DFT results

We ran PBE on a (110)-oriented cubic PbCdNa$_{2}$ surface [F$\bar{4}$3m] (5.3 Å film) and found that its workfunction is 2.8 eV.

When a (110)-oriented tetragonal ZnCuNiTi surface [P4mm] (6.5 Å film) is calculated with PBE, the workfunction is 4.3 eV.

We ran PBEsol on a (100)-oriented orthorhombic Ru$_{2}$TiTa surface [Pmma] (8.8 Å film) and found that its workfunction is 4.7 eV.

When a (0001)-oriented rhombohedral Au$_{3}$InO$_{2}$ surface [R$\bar{3}$m] (13.5 Å film) is calculated with PBEsol, the workfunction is 4.6 eV.

We ran RPBE on the (10-10) surface of CoCuSn2 [P-3m1] (10.3 Å film) and found that its workfunction is 3.9 eV.

We ran vdW-DF-C09 on a (001)-oriented delta-TiN surface (10.5 Å film) and found that its workfunction is 2.9 eV. When TiN (Fm-3m) is measured, the work function is 4.7 eV.

We ran r2SCAN+D4 on a (001)-oriented cubic ZnSb$_{2}$ surface [Pa$\bar{3}$] (16.4 Å film) and found that its workfunction is 4.8 eV.

When a (110)-oriented monoclinic Zn$_{2}$SrN$_{2}$ surface [P2/m] (5.1 Å film) is calculated with vdW-DF, the workfunction is 2.2 eV.

We ran PBEsol on a (11$\bar{2}$0)-oriented rhombohedral HfTiCN surface [R3m] (9.5 Å film) and found that its workfunction is 3.1 eV.

We ran PBE on a (111)-oriented cubic ZnAl$_{3}$ surface [Pm$\bar{3}$m] (7.0 Å film) and found that its workfunction is 4.1 eV.

We ran HSE06 on a (100)-oriented monoclinic ordered SnSe$_{0.5}$Te$_{0.5}$ surface [C2/m] (7.1 Å film) (remark: doubtful: the step to a band edge, which was taken from another method's bands, may not hold here) and found that its workfunction is 4.3 eV.

When a (010)-oriented monoclinic NbTiSiGe surface [Cm] (3.6 Å film) is calculated with r2SCAN, the workfunction is 3.9 eV.

We ran PBE on a (0001)-oriented D019 Co$_{3}$Nb surface (4.1 Å film) and found that its workfunction is 4.6 eV.

When a (001)-oriented tetragonal NiRu$_{2}$IrGe$_{2}$ surface [P$\bar{4}$m2] (18.7 Å film) is calculated with PBEsol, the workfunction is 4.7 eV.

When a (10$\bar{1}$1)-oriented trigonal Co$_{2}$PdSi$_{6}$ surface [P$\bar{3}$m1] (6.2 Å film) is calculated with PBE, the workfunction is 5.0 eV.

When a (100)-oriented tetragonal Cu$_{2}$SrSb$_{2}$ surface [P4/nmm] (6.8 Å film) is calculated with PBEsol, the workfunction is 4.1 eV.